* Ir4Mn5 (I4/mmm), 6 GPa: v2-sregTM (remark: not the ground state; doubtful: the run may have ended in a false, metastable or unconverged electronic or spin state) N(E) within ~0.2 eV of EF 1.079 states/eV per atom, spin polarization ratio near the Fermi energy -2.98 %, maximum atom-resolved spin moment 2.312 μ_B
* Cu4TeSe5 (I4/m): BEEF-vdW N(E) within ~0.2 eV of EF 0.573 states/eV per atom
* Zn2Ni4HfGe (P4/mmm): HSE N(E) within ~0.2 eV of EF 0.287 states/eV per atom, Voigt–Reuss–Hill shear modulus 58.40 GPa, modulus of elasticity (Hill average) 156.3 GPa, elastic constant C11 272.1 GPa, elastic constant C12 74.89 GPa, elastic constant C13 135.1 GPa
* CaPt6B2 (P6/mmm): r²SCAN N(E) within ~0.2 eV of EF 0.285 states/eV per atom
* GaAgMgBa (R3m), +3.6% [0001] uniaxial strain: DFT-LDA N(E) within ~0.2 eV of EF 0.649 states/eV per atom, average Fermi velocity 3.732 10⁵ m/s
* La4AsPTe2 (Pmm2), biaxially strained by -3% in the (001) plane: r²SCAN+SOC N(E) within ~0.2 eV of EF 0.321 states/eV per atom
* NiPtFe4 (P6/mmm): DFT-LDA N(E) within ~0.2 eV of EF 1.291 states/eV per atom, spin polarization ratio near the Fermi energy 34.84 %, maximum atom-resolved spin moment 1.804 μ_B
* Co2Ni3Al3 (Amm2), at 7.5 GPa: GGA-PBEsol N(E) within ~0.2 eV of EF 0.670 states/eV per atom, spin polarization ratio near the Fermi energy -49.88 %, maximum atom-resolved spin moment 0.681 μ_B
* Nb8Re (I4/mmm), at 16 GPa: WC N(E) within ~0.2 eV of EF 1.016 states/eV per atom
* Sr2HfNiO6 (P4/mmm): GGA-PBEsol (remark: doubtful: the average over energy may be far from the value at the Fermi level itself, and can even change the other way) N(E) within ~0.2 eV of EF 0.902 states/eV per atom
* CoNiSi2 (P21), on the lattice of CoPtSi2: GGA-PBEsol N(E) within ~0.2 eV of EF 0.499 states/eV per atom
* BiIn2Pd6Sb (P-6m2), in the Ni6In2BiSb lattice: optPBE-vdW N(E) within ~0.2 eV of EF 0.414 states/eV per atom
* Co5Y2As2 (P4/mmm): HSE N(E) within ~0.2 eV of EF 0.226 states/eV per atom, spin polarization ratio near the Fermi energy -1.47 %, maximum atom-resolved spin moment 1.883 μ_B
* OsMoTa2 (Fm-3m), biaxially strained by +4.5% in the (111) plane: GGA-PBEsol N(E) within ~0.2 eV of EF 0.255 states/eV per atom, average Fermi velocity 4.570 10⁵ m/s, strain energy Es 86.45 meV per atom, average in-plane normal stress (+ tensile, − compressive) 18.63 GPa
* AgMoCl6 (R-3), +2% [1-100] uniaxial strain: GGA-PBEsol N(E) within ~0.2 eV of EF 0.566 states/eV per atom, spin polarization ratio near the Fermi energy 97.17 %, maximum atom-resolved spin moment 0.742 μ_B, strain energy Es 0.789 meV per atom, uniaxial tensile stress (negative in compression) 0.516 GPa
* Al4CuMn3 (Pmmm): DFT-LDA N(E) within ~0.2 eV of EF 0.857 states/eV per atom, spin polarization ratio near the Fermi energy -53.69 %, maximum atom-resolved spin moment 1.766 μ_B
* Mo2Ru2Si3Ge (P4mm): BEEF-vdW N(E) within ~0.2 eV of EF 0.666 states/eV per atom
* SnSiTe3 (P-31m), +0.75% biaxial strain in the (0001) plane: optB88-vdW N(E) within ~0.2 eV of EF 0.444 states/eV per atom
* CrO2 (R3m), in the MoO2 lattice: rev-vdW-DF2 N(E) within ~0.2 eV of EF 0.324 states/eV per atom, average Fermi velocity 2.228 10⁵ m/s, elastic constant C33 17.35 GPa, νH 0.098
* SnPtTe4 (C2/m): r²SCAN+rVV10 N(E) within ~0.2 eV of EF 0.134 states/eV per atom
* Ga2NiCoCa (P42/mmc), in the CaCoNiSi2 lattice: WC N(E) within ~0.2 eV of EF 0.526 states/eV per atom
* SnIn2PdO6 (R3): GGA-PBEsol N(E) within ~0.2 eV of EF 0.562 states/eV per atom
* FeRh5 (P4/mmm): rMS-RPBEl (remark: not the ground state) N(E) within ~0.2 eV of EF 1.188 states/eV per atom, spin polarization ratio near the Fermi energy 2.36 %, maximum atom-resolved spin moment 2.798 μ_B
* Co7Al (Fm-3m), -0.8% biaxial strain in the (001) plane: DFT-LDA N(E) within ~0.2 eV of EF 1.473 states/eV per atom, spin polarization ratio near the Fermi energy -56.25 %, maximum atom-resolved spin moment 1.372 μ_B
* AuPtCu7 (Imm2), biaxially strained by +2.4% in the (100) plane: r²SCAN N(E) within ~0.2 eV of EF 0.324 states/eV per atom, strain energy Es 9.913 meV per atom, average in-plane normal stress (+ tensile, − compressive) 5.499 GPa
* ZrS (P4/nmm), biaxially strained by +3% in the (110) plane: LAK N(E) within ~0.2 eV of EF 0.664 states/eV per atom, average Fermi velocity 4.266 10⁵ m/s, strain energy Es 21.25 meV per atom, average in-plane normal stress (+ tensile, − compressive) 5.585 GPa
* WMo2Te6 (C2/m), +2.4% biaxial strain in the (001) plane: r²SCAN (remark: doubtful: the average over energy may be far from the value at the Fermi level itself, and can even change the other way) N(E) within ~0.2 eV of EF 0.570 states/eV per atom
* CoMn3W2 (R-3m), in the Nb2Mn3Co lattice: GGA-PBEsol N(E) within ~0.2 eV of EF 1.118 states/eV per atom
* LaN2 (Fm-3m): rSCAN N(E) within ~0.2 eV of EF 1.396 states/eV per atom, average Fermi velocity 3.022 10⁵ m/s
* CuAgNiCo (Pmm2): GGA-PBEsol N(E) within ~0.2 eV of EF 1.114 states/eV per atom, average Fermi velocity 2.492 10⁵ m/s, spin polarization ratio near the Fermi energy -68.70 %, Voigt–Reuss–Hill shear modulus 57.49 GPa, modulus of elasticity (Hill average) 155.2 GPa, maximum atom-resolved spin moment 1.728 μ_B
* Sn2Pd2YCa (P-3m1): SOGGA N(E) within ~0.2 eV of EF 0.430 states/eV per atom
* Sc2Mn4SiGeC2 (Amm2), +2.25% shear strain between [100] and [001]: GGA-PBEsol N(E) within ~0.2 eV of EF 0.636 states/eV per atom, spin polarization ratio near the Fermi energy 1.94 %, maximum atom-resolved spin moment 1.078 μ_B, strain energy Es 1.483 meV per atom, shearing stress (τ) 1.679 GPa